Calculated properties

Formula  Case  Method  Remark  Result
4H-SiC(11-20) surface covered with nitrided SiO<sub>2</sub>  Si vacancy with added 4 H (charge 0; 1.9 Å into the 4H-SiC from the interface; nearest its centre are H at 1.0 Å, H at 1.0 Å and H at 1.2 Å) in a stack  PBEsol on HSE06 geometries  atoms' shifts narrowly missed their lab check; one small model of the interface  initial-state N 1s XPS shift produced by the defect at a single atomic site 1.8 Å from its center -0.01 eV; initial-state C 1s XPS shift produced by the defect at a single atomic site 2.0 Å from its center -0.32 eV; initial-state C 1s XPS shift produced by the defect at a single atomic site 2.1 Å from its center -0.35 eV; initial-state C 1s XPS shift produced by the defect at a single atomic site 2.3 Å from its center -0.26 eV; average initial-state Si 2p BE shift due to the defect for 2 atoms 2.9 Å from its center -0.06 eV; initial-state Si 2p XPS shift produced by the defect at a single atomic site 3.0 Å from its center -0.05 eV
Si3N4 on the polar faces of Al0.25Ga0.75N  N vacancy (charge 0; spin moment 1 μB; 3.4 Å into the amorphous Si3N4 from the interface at the metal face (0001) of Al0.25Ga0.75N; nearest its centre are Si at 1.7 Å, Si at 1.8 Å and Si at 1.8 Å) in a stack  PBEsol on HSE06 geometries  atoms' shifts narrowly missed their lab check; one small model of the interface  initial-state N 1s XPS shift produced by the defect at a single atomic site 2.8 Å from its center 0.25 eV; average initial-state N 1s BE shift due to the defect for 2 atoms 2.9 Å from its center 0.03 eV; initial-state N 1s XPS shift produced by the defect at a single atomic site 3.1 Å from its center 0.03 eV; initial-state N 1s XPS shift produced by the defect at a single atomic site 3.3 Å from its center 0.22 eV; initial-state N 1s BE shift due to the defect for the atom with the lower of 2 distinct values 3.4 Å from its center -0.72 eV; defect-induced chemical shift of the nitrogen 1s binding energy (initial state, one atom, higher-valued of 2 environments at 3.4 Å from the defect centre) 2.25 eV
O-enriched TiN(001)/monoclinic ZrO<sub>2</sub>(010)/TiN(001) heterostructure (O excess of 5.5 nm⁻²)  O vacancy (2.0 Å into the monoclinic ZrO2(010) from the electrode's outer plane; nearest its centre are O at 1.1 Å, Ti at 2.0 Å and O at 2.1 Å) in a stack  PBEsol on r2SCAN geometries  atoms' shifts narrowly missed their lab check; one small model of the interface; includes a wider rearrangement of the stack; atoms move off their sites; the defect has rebonded away from its first site  initial-state N 1s XPS shift produced by the defect at a single atomic site 3.2 Å from its center -0.16 eV; initial-state Zr 3d XPS shift produced by the defect at a single atomic site 3.3 Å from its center 0.64 eV; initial-state O 1s XPS shift produced by the defect at a single atomic site 3.3 Å from its center 0.13 eV; initial-state O 1s BE shift due to the defect for the atom with the lower of 2 distinct values 3.5 Å from its center 0.03 eV; defect-induced chemical shift of the oxygen 1s binding energy (initial state, one atom, higher-valued of 2 environments at 3.5 Å from the defect centre) 0.14 eV
SiO2 on Si3N4 (model 2)  N dangling bond (backed by two Si) (charge +1; 5.3 Å into the amorphous Si3N4 from the interface; nearest its centre are N at 0.0 Å, N at 1.5 Å and Si at 1.7 Å) in a stack  PBEsol on HSE06 geometries  atoms' shifts narrowly missed their lab check; one small model of the interface  initial-state N 1s XPS shift produced by the defect at a single atomic site 0.0 Å from its center 2.58 eV; initial-state N 1s XPS shift produced by the defect at a single atomic site 1.5 Å from its center 3.17 eV; initial-state Si 2p XPS shift produced by the defect at a single atomic site 1.7 Å from its center 1.45 eV; initial-state Si 2p XPS shift produced by the defect at a single atomic site 1.8 Å from its center 0.99 eV; initial-state N 1s XPS shift produced by the defect at a single atomic site 2.7 Å from its center 0.32 eV; initial-state Si 2p XPS shift produced by the defect at a single atomic site 2.8 Å from its center 1.09 eV
a-HfO<sub>2</sub> between two TaN(001) contacts (4.8 extra O/nm²)  N vacancy (4.4 Å into the electrode from the electrode's outer plane; nearest its centre are Ta at 1.9 Å, Ta at 1.9 Å and Ta at 1.9 Å) in a stack  PBEsol on r2SCAN geometries  atoms' shifts narrowly missed their lab check; one small model of the interface; the stack has a lower, rebuilt form  defect-induced chemical shift of the nitrogen 1s binding energy (initial state, one atom, higher-valued of 2 environments at 3.0 Å from the defect centre) 0.05 eV; defect-induced N 1s XPS binding energy shift in the initial-state approximation, averaged over the 2 atoms forming the lower-valued of 2 sets located 3.1 Å from the center of the defect -0.12 eV; defect-induced initial-state N 1s binding-energy shift averaged over 3 atoms 3.1 Å from the defect center (higher-valued of 2 site types at that distance) -0.01 eV; initial-state N 1s XPS shift produced by the defect at a single atomic site 3.2 Å from its center -0.12 eV; initial-state N 1s XPS shift produced by the defect at a single atomic site 3.3 Å from its center -0.12 eV; initial-state N 1s XPS shift produced by the defect at a single atomic site 3.4 Å from its center -0.15 eV
amorphous HfO<sub>2</sub>/amorphous SiO<sub>2</sub> stack sandwiched between TiN(001) electrodes with 1.7 additional oxygen atoms/nm²  interstitial O (2.0 Å into the amorphous SiO2 from the electrode's outer plane; nearest its centre are O at 0.0 Å, Ti at 1.7 Å and Si at 1.8 Å) in a stack  PBEsol on r2SCAN geometries  atoms' shifts narrowly missed their lab check; one small model of the interface  average initial-state N 1s BE shift due to the defect for 2 atoms 3.1 Å from its center -0.17 eV; initial-state O 1s XPS shift produced by the defect at a single atomic site 3.1 Å from its center -0.07 eV; initial-state Si 2p XPS shift produced by the defect at a single atomic site 3.2 Å from its center -0.44 eV; initial-state O 1s XPS shift produced by the defect at a single atomic site 3.3 Å from its center -0.01 eV; average initial-state Ti 2p BE shift due to the defect for 2 atoms 3.5 Å from its center -0.05 eV; initial-state O 1s XPS shift produced by the defect at a single atomic site 3.6 Å from its center -1.64 eV